Crystal, Theory, Remark, Result
the gas-phase reaction [GaMe2(SH)]2 → 2 GaMe2(SH), ωB97M-V//PBE0-D3(BJ), not checked against measurements, ΔH_diss at 298 K 118.2 kJ/mol; Gibbs free energy of reaction at 298 K and 1 bar 55 kJ/mol; Gibbs free energy of reaction at 500 K and 1 bar 12 kJ/mol; Gibbs free energy of reaction at 700 K and 1 bar -29 kJ/mol
gas-phase reaction [CdH2]2 → 2 CdH2, ωB97M-V//PBE0-D3(BJ), not checked against measurements; the dimer is a loose pair, ΔH_diss at 298 K 26.2 kJ/mol; Gibbs free energy of reaction at 298 K and 1 bar -3 kJ/mol; Gibbs free energy of reaction at 500 K and 1 bar -24 kJ/mol; Gibbs free energy of reaction at 700 K and 1 bar -44 kJ/mol
gas-phase reaction [Mo(OH)5]2 → 2 Mo(OH)5, ωB97M(2)//PBE0-D3(BJ), not checked against measurements; a ground state's spin is unsure, ΔH_diss at 298 K 87.6 kJ/mol
gas-phase reaction [Bi(OMe)3]2 → 2 Bi(OMe)3, ωB97M(2)//PBE0-D3(BJ), not checked against measurements, ΔH_diss at 298 K 83.7 kJ/mol
gas-phase reaction [Pb(OtBu)2]2 → 2 Pb(OtBu)2, r²SCAN-D4//PBE0-D3(BJ), not checked against measurements, ΔH_diss at 298 K 174.6 kJ/mol
gas-phase reaction [BH2(OtBu)]2 → 2 BH2(OtBu), ωB97M-V//PBE0-D3(BJ), not checked against measurements, ΔH_diss at 298 K 50.4 kJ/mol; Gibbs free energy of reaction at 298 K and 1 bar -11 kJ/mol; Gibbs free energy of reaction at 500 K and 1 bar -56 kJ/mol; Gibbs free energy of reaction at 700 K and 1 bar -99 kJ/mol
gas-phase reaction [HfCl4]2 → 2 HfCl4, CCSD(T)//PBE0-D3(BJ), not checked against measurements, ΔH_diss at 298 K 37.5 kJ/mol
gas-phase reaction [GaF]2 → 2 GaF, ωB97M-V//PBE0-D3(BJ), -, ΔH_diss at 298 K 90.1 kJ/mol; Gibbs free energy of reaction at 298 K and 1 bar 50 kJ/mol; Gibbs free energy of reaction at 500 K and 1 bar 23 kJ/mol; Gibbs free energy of reaction at 700 K and 1 bar -3 kJ/mol
the gas-phase reaction [La(OSiMe3)3]2 → 2 La(OSiMe3)3, PBE0-D3(BJ), not checked against measurements, ΔH_diss at 298 K 247.3 kJ/mol; reaction entropy at 298 K and 1 bar 226 J/(mol K)
the gas-phase reaction [Cd(OH)2]2 → 2 Cd(OH)2, r²SCAN-D4//PBE0-D3(BJ), not checked against measurements; a structure keeps a stray imaginary mode, ΔH_diss at 298 K 134.6 kJ/mol
the gas-phase reaction [ScBr3]2 → 2 ScBr3, ωB97M(2)//PBE0-D3(BJ), not checked against measurements, ΔH_diss at 298 K 200.6 kJ/mol
gas-phase reaction [ZrMe4]2 → 2 ZrMe4, CCSD(T)//PBE0-D3(BJ), not checked against measurements, ΔH_diss at 298 K 60.8 kJ/mol
gas-phase reaction Ti2Cl8 → 2 TiCl4, ωB97M-V//PBE0-D3(BJ), not checked against measurements, heat of dissociation at 298 K 11.5 kJ/mol
the gas-phase reaction [Zn(SiMe3)2]2 → 2 Zn(SiMe3)2, r²SCAN-D4//PBE0-D3(BJ), not checked against measurements; the dimer is a loose pair, ΔH_diss at 298 K 79.3 kJ/mol
gas-phase reaction [Be(OtBu)2]2 → 2 Be(OtBu)2, r²SCAN-D4//PBE0-D3(BJ), not checked against measurements, ΔH_diss at 298 K 230.1 kJ/mol
gas-phase reaction [Pb(OEt)2]2 → 2 Pb(OEt)2, CCSD(T)//PBE0-D3(BJ), not checked against measurements, ΔH_diss at 298 K 179.2 kJ/mol